First-principles data

Within r²SCAN, (V_N + Cl) near the interface of polar-oriented Al₀.₂₅Ga₀.₇₅N with overlying Si₃N₄ (1.2 Å on the a-Si₃N₄ side of interface 1, Al₀.₂₅Ga₀.₇₅N(0001) metal face) (remark: one site in one model; includes a wider rearrangement of the stack; not checked against measurements) is found to have an E_b(Cl) at constant q = 0 (vs. free Cl atom, E_b > 0 means bound) of 1.54 eV and an energy gain on capture of a neutral Cl atom from vacuum (Fermi level at the Al₀.₂₅Ga₀.₇₅N conduction-band minimum, positive if exothermic) of 1.20 eV. an arsenic vacancy with Cl added, close to the interface between Al₂O₃ and As-terminated In₀.₅Ga₀.₅As(001) (top interface Al₂O₃/In₀.₅Ga₀.₅As(001) with As termination, no. 1, 1.1 Å on the In₀.₅Ga₀.₅As side) was studied in r²SCAN (remark: one site in one model; not checked against measurements), where its E_b(Cl) at constant q = +2 (vs. free Cl atom, E_b > 0 means bound) equals 4.55 eV, its E_b(Cl) at constant q = +1 (vs. free Cl atom, E_b > 0 means bound) equals 3.60 eV, its binding energy of Cl in the p-type limit (E_F at the In₀.₅Ga₀.₅As VBM, free-atom reference, positive if bound) equals 4.16 eV, its energy released on binding a free Cl atom with the Fermi level in the middle of the In₀.₅Ga₀.₅As band gap equals 4.06 eV and its energy gain on capture of a neutral Cl atom from vacuum (Fermi level at the In₀.₅Ga₀.₅As conduction-band minimum, positive if exothermic) equals 3.97 eV.